DFT results

ordered BaAgAs0.5Sb0.5 (P-6m2), (11-20) facet, 4.7 Å thick layer / DFT (PBEsol) / surface energy 0.7 J/m2
ordered AgSn0.5Si1.5As3 (P1) / r2SCAN meta-GGA / S-wave velocity of the polycrystalline material 2.412 km s⁻¹ / elastic Debye temperature θ_D 280.0 K
Y3IrPd2Al3 (P31m), neutral yttrium antisite on the aluminum site (Y_Al), 27 atoms per supercell, pure elements as reference / HSE06 hybrid DFT (remark: doubtful: it includes the strain energy of another functional's geometry) / defect formation energy 1.3 eV
MgPt4Ni3Pd (Fmm2) / HSE06 hybrid DFT (remark: doubtful) / V/N 14 Å^3/atom
ordered Ga0.4Al0.6 (R-3m), lead on the aluminum site (Pb_Al) (next to 6 Al and 6 Ga), on 1 of 21 sublattice sites / DFT-LDA (remark: doubtful: it includes the strain energy of another functional's geometry) / substitution energy E_sub 0.9 eV
Zr8Au (I4/mmm), (101) facet, 11.6 Å thick layer / HSE06 hybrid DFT / near-Fermi-level density of states (DOS, window half-width ≈ 0.2 eV) 0.918 states/eV per atom
K2CaSn2S4 (C2/m) / r2SCAN+rVV10 / formation energy from the elements -1.3 eV/atom
Ni3Au3Te8 (R-3m) / WC / near-Fermi-level density of states (DOS, window half-width ≈ 0.4 eV) 0.643 states/eV per atom